DFT results

According to RPBE, diffusion of silver along a Σ7 (321)[-111] symmetrical tilt grain boundary in face-centered cubic rhodium (remark: the same calculation in r2SCAN missed its lab check) has a [-111] diffusion activation energy, migration plus any defect formation of 1.58 eV, a [1-45] diffusion activation energy, migration plus any defect formation of 1.84 eV, a minimum activation energy over directions, referenced to bulk diffusion of -1.62 eV and an activation energy in the easiest direction minus the bulk value, plus the segregation energy of -1.91 eV.
At the r2SCAN level, N diffusion along the Σ11 (113)[1-10] symmetric tilt grain boundary in bcc Mo (remark: this method missed its lab check) shows a [1-10] diffusion activation energy, migration plus any defect formation of 1.31 eV, a [33-2] diffusion activation energy, migration plus any defect formation of 3.35 eV, a minimum activation energy over directions, referenced to bulk diffusion of 0.52 eV and an activation energy in the easiest direction minus the bulk value, plus the segregation energy of -2.01 eV.